Simulation summary

Ba1 Mn1 O2 (Cmcm, orthorhombic) / PBEsol+DMFT / calculated band gap: 1.11 eV
Ba3FeBi2O9 (P-3m1), at 1.5 GPa / AM05+U / calculated band gap: 0.00 eV
CdTl4P4S (R3m) / GGA-PBEsol / calculated band gap: 0.00 eV
sodium metaniobate (NaNbO3) (P4mm, tetragonal) / HSE / calculated band gap: 3.14 eV [lab value: NaNbO3 (Pbcm): band gap = 3.48 eV]
Nb5Ru (P4/mmm), +1.6% uniaxial strain along [100], other dimensions held / DFT-LDA / calculated band gap: 0.00 eV
C2 Sc1 Ta1 (R-3m, rhombohedral), constrained to the YTaC2 lattice / HSE / calculated band gap: 0.00 eV
Al4 As1 In1 Sb4 (R3m, rhombohedral), +1.5% [11-20] uniaxial strain / HSE / calculated band gap: 0.46 eV
As1 Cs1 H2 (C2, monoclinic) / GGA-PBEsol / calculated band gap: 1.19 eV
Ac1 Na1 Se1 Te1 (R3m, rhombohedral) / BEEF-vdW / calculated band gap: 2.07 eV
Ba1 Mg2 S2 Se1 (Immm, orthorhombic), +1.5% [001] uniaxial strain / TASK / calculated band gap: 3.27 eV
Cu1 In1 Mg1 S4 Zn1 (I-4, tetragonal), +6.75% shear, axes [001] and [110] / r²SCAN / calculated band gap: 1.28 eV
Ag2 B1 Ga1 S2 Se2 (C2, monoclinic) / HSE / calculated band gap: 2.31 eV